Calculated properties

| Compound | Symmetry | Theory | Remark | Excess enthalpy over a mechanical mixture of P3̄m1 Ba₅Ta₂Nb₂O₁₅ and P3̄m1 Sr₅Ta₂Nb₂O₁₅ [meV/atom] |
|---|---|---|---|---|
| BaSr₄Ta₂Nb₂O₁₅ | #156 | DFT-PBE | doubtful: it includes the strain energy of another functional's geometry | -1.696 |